Task: estimate the hybrid DFT (HSE06) result for the (1-10) surface of Nb2Se9 (space group P-1) (ending in Se over Se and Se, from the bulk band edges).
Answer: IP 5.26 eV

Task: estimate the hybrid DFT (HSE06) result for the (011) surface plane of AsBeGeP (space group I2_12_12_1, orthorhombic) (top layer half a plane of As, then Be, from the bulk band edges).
Answer: IP 4.93 eV

Q: What does DFT (r2SCAN) give for the (001) surface of MgTi2O2(PO4)2 (space group P21/c) (ending in Ti over 2 O, from the bulk band edges)?
A: The IP is 7.17 eV.

Task: estimate the DFT (r2SCAN) result for the (11-2) surface plane of CaO5SiSn (space group C2/c, monoclinic) (top layer O, then O and O, from the bulk band edges).
Answer: IP 8.59 eV

Q: What does r2SCAN+rVV10 give for the (110) surface plane of Hg2Se4Sn (space group I-4, tetragonal) (top layer half a plane of Se, then Se and HgSn, from the bulk band edges)?
A: The IP is 6.07 eV.

Q: What does r2SCAN+rVV10 give for the (011) surface plane of C18H12CuKN2O2 (space group P-1, triclinic) (top layer H (out of COH), then H (out of CH2), C (out of CuC2NH), CH (out of C4H), C (out of CH2), N, 2 H (out of CH2), 3 C (out of C4H), CuCNH (out of CuC2NH), CH (out of CH2), C, 2 C, CO (out of COH) and C2H, from the bulk band edges)?
A: The IP is 3.75 eV.

Task: estimate the hybrid DFT (HSE06) result for the (10-10) surface of AgCuAl2O4 (space group P-6m2) (ending in AgO2 over 2 Al, from the bulk band edges).
Answer: IP 5.51 eV

Q: What does hybrid DFT (HSE06) give for the (001) surface of Na2Si2O5 (space group P21/c) (ending in Na over NaO, from the bulk band edges)?
A: The IP is 6.09 eV.